{"formula": "SnBiSbTe", "sg": "R3m", "xc": "r2SCAN+rVV10", "B0 [GPa]": 36}
{"formula": "PbBi6S4", "sg": "R-3m, No. 166", "xc": "r2SCAN", "B0 [GPa]": 30}
{"formula": "Au2InSb", "sg": "Pm, No. 6", "xc": "r2SCAN", "B0 [GPa]": 79}
{"formula": "LiHf3N4", "sg": "I-43m, No. 217", "xc": "r2SCAN", "B0 [GPa]": 212}
{"formula": "Sr2HgAs2", "sg": "Cmc21, No. 36", "xc": "r2SCAN+rVV10", "B0 [GPa]": 45}
{"formula": "Pb8Cu2O9", "sg": "P1, No. 1", "xc": "r2SCAN+U", "B0 [GPa]": 20}
{"formula": "ScSeS", "sg": "P-1, No. 2", "xc": "r2SCAN", "B0 [GPa]": 57}
{"formula": "Cu4MgNiGa2S8", "sg": "I-4m2, No. 119", "xc": "r2SCAN", "B0 [GPa]": 80}
{"formula": "FeGa2N3", "sg": "Pmn21, No. 31", "xc": "r2SCAN", "B0 [GPa]": 188}
{"formula": "Bi3MgZn2O8", "sg": "P-1, No. 2", "xc": "r2SCAN", "B0 [GPa]": 77}
{"formula": "RbBa4Zr4N8F", "sg": "P4/nmm, No. 129", "xc": "r2SCAN", "B0 [GPa]": 88}
{"formula": "CsRbCdSnTe4", "sg": "I222, No. 23", "xc": "r2SCAN+rVV10", "B0 [GPa]": 19}
{"formula": "HgAs2", "sg": "P43212, No. 96", "xc": "r2SCAN", "B0 [GPa]": 23}
{"formula": "Mg4NiO5", "sg": "R-3m", "xc": "r2SCAN+U", "B0 [GPa]": 174}
{"formula": "As", "sg": "Cmce, No. 64", "xc": "r2SCAN+D4", "B0 [GPa]": 31, "experiment": "As (R-3m): bulk modulus 59 GPa"}
{"formula": "Sc4Si7", "sg": "P-6m2, No. 187", "xc": "PBEsol", "B0 [GPa]": 104}